First-principles data

Compound  Space group  Theory  Result
Cs3Sr2UO6  C2/m  r2SCAN+U  shortest U–O bond length 2.19 Å; shortest Sr–O bond length 2.57 Å; shortest Cs–O bond length 3.01 Å
AuI3Te  P1  r2SCAN+rVV10  shortest Au–I bond length 2.57 Å; shortest Te–I bond length 2.80 Å; d_NN(Te–Te) 2.92 Å
C10H18CuN6S2  P-1  r2SCAN+rVV10  shortest C–H bond length 1.09 Å; shortest C–N bond length 1.30 Å; shortest C–S bond length 1.76 Å; shortest Cu–N bond length 1.95 Å
KPd2Bi2  C2/m  r2SCAN+rVV10  shortest Pd–Bi bond length 2.72 Å; shortest K–Pd bond length 3.34 Å
Ge3Sc2Zn2  C2/m  r²SCAN  d_NN(Ge–Ge) 2.45 Å; shortest Zn–Ge bond length 2.45 Å; shortest Sc–Ge bond length 2.76 Å
C11H11F5O3S  P-1  r2SCAN+rVV10  shortest C–H bond length 1.08 Å; shortest C–O bond length 1.22 Å; d_NN(C–C) 1.36 Å; shortest S–F bond length 1.60 Å
Cl4CrCs2F2  C2/m  r2SCAN+U+rVV10  shortest Cr–F bond length 1.80 Å; shortest Cr–Cl bond length 2.32 Å; shortest Cs–F bond length 3.06 Å
Pb2TmPaS6  R3  r2SCAN+rVV10  shortest Pa–S bond length 2.62 Å; shortest Tm–S bond length 2.65 Å; shortest Pb–S bond length 2.95 Å
GeRu2V  P4/mmm  r²SCAN  shortest Ru–Ge bond length 2.59 Å; shortest Ru–V bond length 2.59 Å
HfTiInC  P63mc  r²SCAN  shortest Ti–C bond length 2.15 Å; shortest Hf–C bond length 2.25 Å; shortest Ti–In bond length 3.03 Å
Ba3MnNpS6  R-3c  r2SCAN+rVV10  shortest Mn–S bond length 2.59 Å; shortest Np–S bond length 2.72 Å; shortest Ba–S bond length 3.15 Å
B2GaNi7  I4/mmm  r²SCAN  shortest Ni–B bond length 2.08 Å; shortest Ni–Ga bond length 2.43 Å
LuMoO6Ra2  Immm  r2SCAN+U  shortest Mo–O bond length 1.98 Å; shortest Lu–O bond length 2.21 Å; shortest Ra–O bond length 2.96 Å
La2Rh3Sn  R-3m  r²SCAN  shortest Rh–Sn bond length 2.67 Å; shortest La–Rh bond length 3.01 Å
AgSe3I  Pmna  r2SCAN+rVV10  d_NN(Se–Se) 2.36 Å; shortest Ag–Se bond length 2.66 Å; shortest Ag–I bond length 2.83 Å
Nb6SnW  Pm-3  r²SCAN  d_NN(Nb–Nb) 2.52 Å; shortest Nb–W bond length 2.91 Å; shortest Nb–Sn bond length 2.96 Å
RuTa2V  P4/mmm  r²SCAN  shortest Ta–Ru bond length 2.72 Å; shortest Ta–V bond length 2.72 Å
AmH6Mg2  P4/mmm  r²SCAN  shortest Mg–H bond length 1.80 Å; shortest Am–H bond length 2.46 Å
CoRu3Si4Sr2  P-4m2  r²SCAN  shortest Co–Si bond length 2.34 Å; shortest Ru–Si bond length 2.34 Å; shortest Sr–Si bond length 3.30 Å
Ba2Np2O7  Imma  r²SCAN  shortest Np–O bond length 2.02 Å; shortest Ba–O bond length 2.57 Å
Au4La2Si3Zn  P-4m2  r²SCAN  shortest Au–Si bond length 2.46 Å; shortest Au–Zn bond length 2.56 Å; shortest La–Si bond length 3.31 Å
AsNi8Zn2  Immm  r²SCAN  shortest Ni–As bond length 2.25 Å; shortest Ni–Zn bond length 2.41 Å; d_NN(Ni–Ni) 2.45 Å
C38H30N2O2  P-1  r2SCAN+rVV10  shortest H–O bond length 0.98 Å; shortest C–H bond length 1.08 Å; d_NN(N–N) 1.26 Å; d_NN(C–C) 1.38 Å; shortest C–O bond length 1.43 Å
In4IrNiSc2  Amm2  r²SCAN  shortest Ni–In bond length 2.64 Å; shortest Ir–In bond length 2.72 Å; shortest Sc–Ni bond length 2.81 Å; shortest Sc–Ir bond length 2.90 Å